Calculations on the W(Hf)–Ca(Hf) center in monoclinic HfO2 (charge +1, spin 1/2, about C1 symmetry, nucleus: O with 3 Hf at 2.04 to 2.16 Å, 2.61 Å from the atom with the most spin) with HSE06 (remark: this charge is never the stable one) yield a ¹⁷O Fermi contact term of -16.0 MHz, a ¹⁷O anisotropic hfi parameter (A∥ − a)/2 of -15.6 MHz, an eQV_zz/h at the ¹⁷O nucleus of -1.59 MHz, a nuclear quadrupole coupling asymmetry η of 0.51, a Voronoi atomic spin population ρ of 0.090 electrons and a local s-channel spin population (PAW-sphere projection) of 0.003 electrons.